Simulation summary

Within r2SCAN+rVV10, an isolated slab with 5 metal-atom layers built from bulk non-polar Pbcn Hf0.5Zr0.5O2 in the (111) orientation (indices based on a 4.9 × 5.7 × 5.2 Å unit cell, layered Hf/Zr ordering, 4 adsorbed H2O per face, 48 Å² surface cell) (remark: not checked against measurements; some molecules are loosely bound and turn easily; sensitive to the arrangement of H) is found to have an average cation–OH bond length for OH coordinated to 2 cations on the lower-vacuum-level face of 2.14 Å, an average Bader charge of OH bonded to 2 cations on the surface with the lower vacuum level of -0.69 e, a mean Bader charge of H2O bound to no cations (at the face with the lower vacuum level) of 0.00 e, an average bond length of H2O bonded to 1 cation on the surface with the lower vacuum level of 2.29 Å and a mean net charge per H2O from Bader analysis (bound to 1 cation, lower-vacuum-level face) of 0.00 e.

a free-standing ZrO2 slab (parent phase: polar orthorhombic Pca21, orientation: (111), cation layers: 3) (spontaneous polarization along c, positive termination takes up 1 OH⁻ and negative termination 1 H⁺, both per 46 Å²) was studied in r2SCAN+rVV10 (remark: not checked against measurements), where its mean distance from OH to its 2 neighboring cations at the surface with positive polarization charge equals 2.27 Å and its average net Bader charge of 2-fold cation-coordinated OH at the positive polar surface equals -0.70 e.

Within r2SCAN+rVV10, a free-standing (110) film of 8 cation layers cut from tetragonal (P42/nmc) HfO2 (indexed on a 3.6 × 3.6 × 5.2 Å cell, with 2 H2O taken up on each face per 26 Å² cell) (remark: not checked against measurements; it may have no barrier to the lower form; only metastable) is found to have a mean surface M–(μ_2-OH) distance of 2.20 Å and a Bader group charge averaged over surface OH species with 2-fold cation coordination of -0.68 e.